Simulation summary

compound	space group	case	method	result
SrAsH(110) surface	P21/m, No. 11	12.6 Å film	r2SCAN+D3(BJ)+SOC	calculated band gap 1.10 eV
AuGaS2	Ibam	-	rev-vdW-DF2	calculated band gap 0.57 eV
Sc3RuCoAl2Ga2	Pm, No. 6	-	r2SCAN	density 5.452 g/cm³; mean distance to the nearest neighbour 2.601 Å; lattice constant a 7.251 Å; lattice constant b 3.236 Å; lattice constant c 7.275 Å; β of the conventional cell 119.4 °
ordered HfAs0.5P0.5(11-20) surface	R3m, No. 160	7.3 Å film	PBEsol	work function 4.10 eV